DFT results

Formula	Symmetry	Case	Theory	Remark	Result
tetragonal TaAl3	I4/mmm, #139	D022 structure, under a constant hydrostatic pressure of 8 GPa, in tension along [001], other stresses relaxed, stress and strain counted from the hydrostatic state	DFT (r2SCAN)	past the first instability in r2SCAN	transverse strain (along [100], at 32.5% tensile strain) -2.7 %
α-cristobalite SiO2(101) with 4.9 single silanols per nm²	-	band of the bend of OH bonded to Si (mixed with the Si-O stretch of OH bonded to Si; motion of the slab's own bonds; 4 modes per cell) at the reacting site after the step O-H* + SiMe3Cl → O-SiMe2Cl* + CH4, 1.6 nm² cell	r2SCAN+rVV10	such values missed their lab check in r2SCAN+rVV10; the product may have lower forms	harmonic wavenumber of the band's lowest mode 859 cm-1; harmonic wavenumber of the band's highest mode 904 cm-1; harmonic wavenumber (as seen by a field normal to the surface) 901 cm-1; harmonic wavenumber (as seen by a field parallel to the surface) 880 cm-1
aqueous [AsO2(HPO4)(OH)]²⁻ + 2 H⁺ + 2 e⁻ → [As(PO4)(OH)2]²⁻ + H2O	-	ligand, in any protonation state: phosphate	PBE0-D3(BJ)/SMD//B3LYP-D4 with no outer waters	the same calculation in ωB97M-V/SMD missed its lab check; the method's mean absolute error on like measurements is 0.38 V	standard reduction potential vs SHE 0.48 V
Pca2₁ Hf0.5Zr0.5O2 with 3.12% Y on cation sites and 1.56% F on anion sites	-	stress-free, one quasi-random Zr16Hf15YO63F cell	DFT (PBEsol)	not checked against measurements	Hill bulk modulus 212 GPa; Hill shear modulus 106 GPa
amorphous HfO2 surface with F at an areal density of 6.7 atoms/nm²	-	Cl atom (bonded to 2 Hf of the surface) of reacted SiCl4 (split into Cl3Si (on O) and Cl (on Hf)), coverage 0.84 per nm²	r2SCAN ΔSCF on r2SCAN+rVV10 geometries	its lab check passed, but had no case like this; one small patch, and a learned potential made the glass; the surface is metastable, as it has a lower form; other products may be lower	core-level Cl 2p3/2 binding energy (from the vacuum level of the adsorbate-free surface, calibrated to one measured line) 203.90 eV
cubic BN	F-43m, #216	S-vacancy pair (S_N–V_B), charge -1, spin 1/2, about C3v symmetry, nucleus: B with 4 N at 1.55 to 1.57 Å, 6.09 Å from the atom with the most spin, mean of 3 alike	hybrid DFT (HSE06)	in a test radical the isotropic part was over 25% off the all-electron value	isotropic ¹¹B hyperfine coupling a 1.11 MHz; axial ¹¹B hyperfine coupling b (A∥ = a + 2b) 0.34 MHz
transition state of the gas-phase protolysis Ti(N(CH3)2)3Cp + CH3OH → Ti(N(CH3)2)3(CH3O) + CpH	-	singlet path	ωB97X-D3(BJ)	-	Ti-C distance (breaking bond) 2.91 Å; Ti-C Mayer bond order (breaking bond) 0.43; H-O distance (breaking bond) 1.23 Å; H-O Mayer bond order (breaking bond) 0.39; Ti-O distance (forming bond) 1.99 Å; Ti-O Mayer bond order (forming bond) 0.51
amorphous InGaZnO4 of low density (5.53 g/cm³)	-	Zn atom (neighbours O at 1.94 and 1.97 Å; H at 1.64 Å; nearest metal Zn at 2.45 Å; 1.45 Å from the defect) at an O vacancy holding one H (charge 0; as H on metal; the missing O was bonded to 1 In and 2 Zn; nearest metals Zn at 1.5 Å, Zn at 2.2 Å, In at 2.3 Å, Ga at 3.0 Å and Zn at 3.4 Å)	DFT (r2SCAN)	not checked against measurements; a learned potential made the glass; it may ionize in a larger cell; the isotropic part lacks core polarization; this form is never the stable one in HSE06	isotropic ⁶⁷Zn hyperfine coupling 148 MHz; principal ⁶⁷Zn hyperfine value (smallest in size) 134 MHz; principal ⁶⁷Zn hyperfine value (middle in size) 139 MHz; principal ⁶⁷Zn hyperfine value (largest in size) 170 MHz
transition state for diffusion of F into the N-terminated ε-TaN(10-11) surface	-	1.2 F atoms/nm², between its most stable site on the surface and that up to 2.15 Å deep	rev-vdW-DF2	the saddle leads to a state with a displaced host atom	largest displacement of a host atom 0.96 Å; strain energy of the host lattice 2.11 eV
the reaction Al(CH3CH(CH2)CH3)Cl2* → AlCl2* + CH3CH(CH2)CH3* on Al/Cu-terminated η2-CuAl(001) (axes b < c < a)	-	-	RPBE//rev-vdW-DF2	this method puts whole depositions too far uphill	reaction energy (each species adsorbed separately) 0.40 eV
the aqueous oxidation of the Si-H bond of SiH(SiH3)(OH)-H (a cluster model of silicon) by peracetic acid	-	3 further explicit waters, etchant at 1 mol/L, multistep oxidation	ωB97M-V/C-PCM//B3LYP-D4	this method missed its lab check	Gibbs energy of the reactant complex relative to the separated reactants (25 °C) 25.5 kJ/mol; Gibbs energy of the first intermediate relative to the separated reactants (adduct, 25 °C) 81.2 kJ/mol; Gibbs energy of the second transition state relative to the separated reactants (2 H transfers, 25 °C) 87.8 kJ/mol; Gibbs energy of the second intermediate relative to the separated reactants (adduct, 25 °C) 29.1 kJ/mol; Gibbs energy of the third transition state relative to the separated reactants (H-O forms, Si-H breaks, O-O breaks and 3 H transfers, 25 °C) 106.0 kJ/mol; Gibbs energy of the product complex relative to the separated reactants (25 °C) -423.3 kJ/mol
I transfer to the surface (SiH2I2* → SiH2I* + I*) on the Si-terminated (112) slab of tetragonal WSi2 with a preadsorbed O layer of 12.9 atoms nm⁻²	-	1.24 nm² cell	rev-vdW-DF2	this method missed its lab check on clean surfaces' barriers; the surface itself rearranges; it may split as it lands; may include a further rebuilding of the surface; only an estimate, as no saddle converged	activation barrier from the adsorbed reactant 1.65 eV
clean (110) facet of rutile-structured TiO2	-	etch step NF3(g) → 2 F (each on 1 Ti) + NF (on 1 O), with the surface's Ti-O parted (NF3 breaking its N-F bond), 1.15 nm² cell	transition-state theory on rev-vdW-DF2//r2SCAN+rVV10	not checked against measurements; sensitive to the slab's thickness	log10 of the rate of crossing the barrier in s⁻¹ (from the gas at 1 Torr, per free site, 25 °C) -1.3; log10 of the rate of crossing the barrier in s⁻¹ (from the gas at 1 Torr, per free site, 250 °C) 0.0; log10 of the rate of crossing the barrier in s⁻¹ (from the gas at 1 Torr, per free site, 600 °C) 0.9; log10 of the rate constant of crossing the barrier in s⁻¹ (from the adsorbed state, 25 °C) 5.2; log10 of the rate constant of crossing the barrier in s⁻¹ (from the adsorbed state, 250 °C) 8.3; log10 of the rate constant of crossing the barrier in s⁻¹ (from the adsorbed state, 600 °C) 10.0
homogeneous gas-phase silylation step SiH2I2 + SiHCl3 → SiH2ISiCl3 + HI	-	-	transition-state theory with Eckart tunneling on PW6B95-D3(BJ)//ωB97X-D3(BJ)	not checked against measurements	log10 of the rate constant in cm³ molecule⁻¹ s⁻¹ (100 °C, high-pressure limit) -45.0; log10 of the rate constant in cm³ molecule⁻¹ s⁻¹ (200 °C, high-pressure limit) -38.6; log10 of the rate constant in cm³ molecule⁻¹ s⁻¹ (300 °C, high-pressure limit) -34.5; log10 of the rate constant in cm³ molecule⁻¹ s⁻¹ (400 °C, high-pressure limit) -31.5
cubic In2O3	-	W-O pair (W_In–O_i), charge +1, C1 symmetry	RPBE at r2SCAN's lattice	-	bond length O-W (at the defect) 1.841 Å
product complex in the Zn(C2H4)(C2H5) + NH3 abstraction channel of the gas-phase Zn(C2H5)2 + NH2 reaction	-	doublet	r2SCAN-D4//ωB97X-D3(BJ)	not checked against measurements	enthalpy at 298 K relative to the separated reactants -104.9 kJ/mol